According to DD-r²SCAN, Vac$_{Al}$ in B3 AlAs (μ$_{tot}$(q = -1) = 2 μB, μ$_{tot}$(q = -2) = 1 μB) (remark: the spin is unsure; such values missed their lab check) has a relaxation energy (charge -1, from the geometry of charge -2) of 0.28 eV, a Huang Rhys factor (charge -1, from the geometry of charge -2) of 18, an effective phonon energy (charge -1, along the -1/-2 configuration coordinate) of 15 meV, a relaxation energy (charge -2, from the geometry of charge -1) of 0.31 eV, a Huang Rhys factor (charge -2, from the geometry of charge -1) of 19 and an effective phonon energy (charge -2, along the -1/-2 configuration coordinate) of 15 meV.

According to HISS, Pt$_{Si}$ in 3C-CSi [F$\bar{4}$3m, cubic] (μ$_{tot}$(q = +1) = 1 μB, μ$_{tot}$(q = 0) = 2 μB) (remark: the spin is unsure; such values missed their lab check) has a relaxation energy (charge +1, from the geometry of charge 0) of 0.29 eV, a Huang Rhys factor (charge +1, from the geometry of charge 0) of 4.3, an effective phonon energy (charge +1, along the +1/0 configuration coordinate) of 58 meV, a relaxation energy (charge 0, from the geometry of charge +1) of 0.33 eV, a Huang Rhys factor (charge 0, from the geometry of charge +1) of 4.7 and an effective phonon energy (charge 0, along the +1/0 configuration coordinate) of 61 meV.

At the HISS level, a Ge$_{Si}$-Zr$_{Si}$ pair in α-quartz O$_{2}$Si (μ$_{tot}$(q = 0) = 0 μB, μ$_{tot}$(q = -1) = 1 μB) (remark: the same atoms are lower as another defect; the pair isn't bound at some charges; such values missed their lab check) shows a relaxation energy (charge 0, from the geometry of charge -1) of 3.41 eV.

According to r2SCAN, Hg on Ge's site in rutile GeO2 [P42/mnm] (net spin 1 μB at charge -1 and 0 μB at charge -2) (remark: such values missed their lab check) has a relaxation energy (charge -1, from the geometry of charge -2) of 0.80 eV, a Huang Rhys factor (charge -1, from the geometry of charge -2) of 11, an effective phonon energy (charge -1, along the -1/-2 configuration coordinate) of 61 meV, a relaxation energy (charge -2, from the geometry of charge -1) of 0.87 eV, a Huang Rhys factor (charge -2, from the geometry of charge -1) of 12 and an effective phonon energy (charge -2, along the -1/-2 configuration coordinate) of 61 meV.

According to DD-r²SCAN, P on Se's site in zinc-blende ZnSe [F-43m] (net spin 0 μB at charge +1 and 1 μB at charge 0) (remark: from an extrapolated curve; such values missed their lab check) has a relaxation energy (charge +1, from the geometry of charge 0) of 0.70 eV.

According to DD-r²SCAN, B$_{N}$ in cubic BN [F$\bar{4}$3m, cubic] (μ$_{tot}$(q = +2) = 0 μB, μ$_{tot}$(q = +1) = 1 μB) (remark: a lower electronic state was found; the spin is unsure; such values missed their lab check) has a relaxation energy (charge +2, from the geometry of charge +1) of 0.81 eV, a Huang Rhys factor (charge +2, from the geometry of charge +1) of 9.2, an effective phonon energy (charge +2, along the +2/+1 configuration coordinate) of 79 meV, a relaxation energy (charge +1, from the geometry of charge +2) of 1.02 eV, a Huang Rhys factor (charge +1, from the geometry of charge +2) of 8.8 and an effective phonon energy (charge +1, along the +2/+1 configuration coordinate) of 110 meV.

According to HISS, a Zn$_{Al}$-H$_{i}$ pair in sapphire (Al$_{2}$O$_{3}$) (net spin moment: 0 μB for charge 0, 1 μB for charge -1, metastable defect configuration for charge -1) (remark: one charge is never the lowest (negative U); from an extrapolated curve; such values missed their lab check) has a relaxation energy (charge -1, from the geometry of charge 0) of 4.82 eV.

According to r2SCAN, Bi$_{Ti}$ in anatase (O$_{2}$Ti) (μ$_{tot}$(q = +1) = 0 μB, μ$_{tot}$(q = 0) = 1 μB) (remark: one charge is never the lowest (negative U); such values missed their lab check) has a relaxation energy (charge +1, from the geometry of charge 0) of 0.88 eV, a Huang Rhys factor (charge +1, from the geometry of charge 0) of 14, an effective phonon energy (charge +1, along the +1/0 configuration coordinate) of 56 meV, a relaxation energy (charge 0, from the geometry of charge +1) of 0.79 eV, a Huang Rhys factor (charge 0, from the geometry of charge +1) of 13 and an effective phonon energy (charge 0, along the +1/0 configuration coordinate) of 51 meV.

According to r2SCAN, a Sc$_{Hf}$-Vac$_{O}$ pair in monoclinic HfO$_{2}$ [P2$_{1}$/c, monoclinic] (on O bonded to 4 Hf at 2.20 Å on average, magnetization 0 μB per cell at charge -1 and 1 μB per cell at charge -2) (remark: the pair isn't bound at some charges; one charge would lose its carrier to a band; from an extrapolated curve; such values missed their lab check) has a relaxation energy (charge -2, from the geometry of charge -1) of 0.58 eV and a Huang Rhys factor (charge -2, from the geometry of charge -1) of 15.

According to r2SCAN, a Be$_{C}$-H$_{i}$ pair in diamond (C) (μ$_{tot}$(q = 0) = 1 μB, μ$_{tot}$(q = -1) = 0 μB) (remark: such values missed their lab check) has a relaxation energy (charge 0, from the geometry of charge -1) of 0.08 eV, a Huang Rhys factor (charge 0, from the geometry of charge -1) of 0.90, an effective phonon energy (charge 0, along the 0/-1 configuration coordinate) of 87 meV, a relaxation energy (charge -1, from the geometry of charge 0) of 0.24 eV, a Huang Rhys factor (charge -1, from the geometry of charge 0) of 2.0 and an effective phonon energy (charge -1, along the 0/-1 configuration coordinate) of 121 meV.

According to r2SCAN, an Al$_{Ga}$-Li$_{Zn}$ pair in monoclinic GaInO$_{4}$Zn [P2/m, monoclinic] (no cation disorder, net spin moment per supercell 1 μB in charge state 0 and 0 μB in charge state -1) (remark: the pair isn't bound at some charges; depends on the cell's size; from an extrapolated curve; such values missed their lab check) has a relaxation energy (charge 0, from the geometry of charge -1) of 0.28 eV and a Huang Rhys factor (charge 0, from the geometry of charge -1) of 4.7.

According to r²SCAN with HSE06 band edges, Pd$_{Ge}$ in zinc-blende GeSi [F$\bar{4}$3m, cubic] (remark: unreliable, as a larger cell changes the relaxation energy greatly) has a relaxation energy (hole capture at charge -1) of 0.14 eV.

According to HSE06, O$_{i}$ in hexagonal La$_{2}$O$_{3}$ (net spin moment: 0 μB for charge 0, 1 μB for charge -1, metastable defect configuration for charge -1) (remark: one charge is never the lowest (negative U); from an extrapolated curve; such values missed their lab check) has a relaxation energy (charge -1, from the geometry of charge 0) of 0.96 eV and a Huang Rhys factor (charge -1, from the geometry of charge 0) of 30.

At the HISS level, Hf on Si's site next to Mg on Si's site in beta-Si3N4 [P63/m] (net spin 1 μB at charge +1 and 0 μB at charge 0, in a metastable form at charge 0) (remark: from an extrapolated curve; such values missed their lab check) shows a relaxation energy (charge +1, from the geometry of charge 0) of 0.92 eV and a Huang Rhys factor (charge +1, from the geometry of charge 0) of 13.

At the DD-r²SCAN level, a N$_{O}$-Vac$_{In}$ pair in bixbyite In$_{2}$O$_{3}$ [Ia$\bar{3}$, cubic] (on In bonded to 6 O at 2.19 Å on average, magnetization 1 μB per cell at charge +3 and 0 μB per cell at charge +2) (remark: it has rearranged away from the named sites; one charge is never the lowest (negative U); the same atoms are lower as another defect; such values missed their lab check) shows a relaxation energy (charge +3, from the geometry of charge +2) of 1.05 eV, a Huang Rhys factor (charge +3, from the geometry of charge +2) of 33, an effective phonon energy (charge +3, along the +3/+2 configuration coordinate) of 27 meV, a relaxation energy (charge +2, from the geometry of charge +3) of 1.16 eV, a Huang Rhys factor (charge +2, from the geometry of charge +3) of 34 and an effective phonon energy (charge +2, along the +3/+2 configuration coordinate) of 31 meV.

At the HSE06 level, Zn$_{Y}$ in cubic O$_{3}$Y$_{2}$ [Ia$\bar{3}$, cubic] (6-fold O-coordinated Y site, mean distance 2.28 Å, total magnetic moment 3 μB for q = +2 and 2 μB for q = +1, metastable configuration for q = +2) (remark: the same atoms are lower as another defect; such values missed their lab check) shows a relaxation energy (charge +2, from the geometry of charge +1) of 0.54 eV, a Huang Rhys factor (charge +2, from the geometry of charge +1) of 13, an effective phonon energy (charge +2, along the +2/+1 configuration coordinate) of 27 meV, a relaxation energy (charge +1, from the geometry of charge +2) of 1.25 eV, a Huang Rhys factor (charge +1, from the geometry of charge +2) of 31 and an effective phonon energy (charge +1, along the +2/+1 configuration coordinate) of 35 meV.

At the HISS level, N$_{i}$ in HfO$_{4}$Zr [Pc, monoclinic] (μ$_{tot}$(q = -1) = 0 μB, μ$_{tot}$(q = -2) = 1 μB) (remark: one charge is never the lowest (negative U); such values missed their lab check) shows a relaxation energy (charge -1, from the geometry of charge -2) of 3.35 eV, a Huang Rhys factor (charge -1, from the geometry of charge -2) of 50, an effective phonon energy (charge -1, along the -1/-2 configuration coordinate) of 67 meV and an effective phonon energy (charge -2, along the -1/-2 configuration coordinate) of 46 meV.

According to HISS, As$_{O}$ in m-O$_{2}$Zr (3-fold Zr-coordinated O site, mean distance 2.09 Å, total magnetic moment 1 μB for q = +6 and 0 μB for q = +5, metastable configuration for q = +6) (remark: it has rearranged away from the named sites; one charge is never the lowest (negative U); an unsure charge correction; such values missed their lab check) has a relaxation energy (charge +6, from the geometry of charge +5) of 1.24 eV, a Huang Rhys factor (charge +6, from the geometry of charge +5) of 28, an effective phonon energy (charge +6, along the +6/+5 configuration coordinate) of 39 meV, a relaxation energy (charge +5, from the geometry of charge +6) of 1.47 eV, a Huang Rhys factor (charge +5, from the geometry of charge +6) of 33 and an effective phonon energy (charge +5, along the +6/+5 configuration coordinate) of 40 meV.

At the DD-r²SCAN level, La$_{Ca}$ in fluorite CaF$_{2}$ (net spin moment: 1 μB for charge 0, 0 μB for charge -1, metastable defect configuration for charge 0) (remark: such values missed their lab check) shows a relaxation energy (charge 0, from the geometry of charge -1) of 1.31 eV, a Huang Rhys factor (charge 0, from the geometry of charge -1) of 30, an effective phonon energy (charge 0, along the 0/-1 configuration coordinate) of 36 meV, a relaxation energy (charge -1, from the geometry of charge 0) of 1.30 eV, a Huang Rhys factor (charge -1, from the geometry of charge 0) of 30 and an effective phonon energy (charge -1, along the 0/-1 configuration coordinate) of 36 meV.

According to r2SCAN, Sr$_{Al}$ in w-AlN (net spin moment: 3 μB for charge +2, 2 μB for charge +1, metastable defect configuration for charge +1) (remark: the spin is unsure; one charge would lose its carrier to a band; such values missed their lab check) has a relaxation energy (charge +2, from the geometry of charge +1) of 0.44 eV, a Huang Rhys factor (charge +2, from the geometry of charge +1) of 9.7, an effective phonon energy (charge +2, along the +2/+1 configuration coordinate) of 31 meV, a relaxation energy (charge +1, from the geometry of charge +2) of 0.40 eV, a Huang Rhys factor (charge +1, from the geometry of charge +2) of 8.1 and an effective phonon energy (charge +1, along the +2/+1 configuration coordinate) of 32 meV.

According to r2SCAN, C$_{S}$ in 2H-S$_{2}$W (μ$_{tot}$(q = -1) = 1 μB, μ$_{tot}$(q = -2) = 0 μB) (remark: one charge would lose its carrier to a band; an unsure charge correction; such values missed their lab check) has a relaxation energy (charge -1, from the geometry of charge -2) of 0.09 eV, a Huang Rhys factor (charge -1, from the geometry of charge -2) of 4.3, an effective phonon energy (charge -1, along the -1/-2 configuration coordinate) of 21 meV, a relaxation energy (charge -2, from the geometry of charge -1) of 0.10 eV, a Huang Rhys factor (charge -2, from the geometry of charge -1) of 4.5 and an effective phonon energy (charge -2, along the -1/-2 configuration coordinate) of 23 meV.

According to HSE06, Co$_{Hf}$ in hafnon (HfO$_{4}$Si) (μ$_{tot}$(q = -2) = 3 μB, μ$_{tot}$(q = -3) = 2 μB) (remark: such values missed their lab check) has a relaxation energy (charge -2, from the geometry of charge -3) of 1.13 eV, a Huang Rhys factor (charge -2, from the geometry of charge -3) of 30, an effective phonon energy (charge -2, along the -2/-3 configuration coordinate) of 31 meV, an effective phonon energy (charge -3, along the -2/-3 configuration coordinate) of 28 meV and an emission width at 0 K (hole capture at charge -3) of 0.55 eV.

At the r²SCAN+rVV10 with HSE06 band edges level, Cr on In's site in zinc-blende InP [F-43m] (remark: unreliable, as a larger cell changes the relaxation energy greatly; this method missed its lab check on levels) shows a relaxation energy (electron capture at charge +1) of 0.25 eV.

At the DD-r²SCAN level, Au$_{Zn}$ in wurtzite OZn (μ$_{tot}$(q = +1) = 0 μB, μ$_{tot}$(q = 0) = 1 μB) (remark: a lower electronic state was found; such values missed their lab check) shows a relaxation energy (charge +1, from the geometry of charge 0) of 1.23 eV and a relaxation energy (charge 0, from the geometry of charge +1) of 2.02 eV.